DFT results

HSE gives Ca2Pd2Au3 (C2/m) (remark: doubtful: it includes the strain energy of another functional's geometry) a heat of formation of -0.69 eV atom⁻¹.